First-principles data

cubic xenon (Xe) (Im-3m), under 0.5 GPa | HISS | computed smallest direct gap: 7.874 eV | median energy of the optical transitions: 11.53 eV; vs measured: Xe (solid, Fm-3m) at ambient pressure: band gap = 9.33 eV
γ-magnesium orthogermanate, under 10 GPa | r²SCAN | computed band gap: 4.43 eV; vs measured: Mg2GeO4 (spinel, Fd-3m): optical gap = 5.1 eV (film, spectroscopic ellipsometry)
orthorhombic TiCoPtAl (Pmma), +0.75% axial strain in the [010] direction | r²SCAN | volume: 13.8 Å³/atom
Sc3Sb2Se (Immm) | SG4 | formation energy: -1.20 eV/atom
monoclinic CdMnSe2 (Cm) | MACE-MPA-0+D3(BJ) (machine-learned potential) | volume: 26.9 Å³/atom
orthorhombic MgGe2O5 (Cmcm) | rigid-ion Morse (force field) | shear modulus (Hill average): 87.59 GPa | Young's modulus (Hill average): 226.4 GPa | Poisson's ratio (Hill average): 0.292 | longitudinal speed of sound in a polycrystal: 7.874 km/s | transverse speed of sound in a polycrystal: 4.266 km/s | elastic Debye temperature: 641.9 K
cubic CuIn4AlO8 (F-43m) | r²SCAN | density of states within about 0.4 eV of the Fermi level: 0.385 states/eV per atom | largest spin moment on one atom: 0.184 μB
Co3Ni (Pm-3m), at 8 GPa | r²SCAN (remark: doubtful: it includes the strain energy of another functional's geometry) | enthalpy relative to the P-6m2 structure: -8.66 meV/atom
rhombohedral CdTlSbS (R3m) | r²SCAN | computed band gap: 0.00 eV
CdI2-type hafnium disulfide | r2SCAN+D3(BJ) | mean electron effective mass: 0.61 m_e
tetragonal CrSn2O6 (P42/mnm), -2.4% [110] uniaxial strain, lateral dimensions fixed | r²SCAN | largest spin moment on one atom: 2.073 μB | median energy of the optical transitions: 5.119 eV | energy relative to the unstrained cell: 10.29 meV/atom | uniaxial stress, positive in tension: -11.97 GPa
monoclinic Ag2SiTe3 (Cm) | PET-MAD-S 1.6 (machine-learned potential) | volume: 30.9 Å³/atom
orthorhombic Mg2Pt4B (Cmmm), (001)-plane biaxial strain: -2% | PET-OMAD-S (machine-learned potential) | energy relative to the unstrained cell: 13.48 meV/atom | mean in-plane stress, positive in tension: -7.678 GPa
tetragonal Pu2Pt2Ge (P4/mbm) | LDA (remark: not the ground state) | density of states within about 0.2 eV of the Fermi level: 2.769 states/eV per atom | spin polarisation near the Fermi level: 84.73 % | largest spin moment on one atom: 4.529 μB
orthorhombic CrOs3 (Pmmn) | MACE-MPA-0 (machine-learned potential) | lowest optical phonon at the zone centre (negative if imaginary): 109.5 cm⁻¹
tetragonal Mn2Ti2CSi2 (I4/mmm) | PET-OMat-S (machine-learned potential) | formation energy: -0.54 eV/atom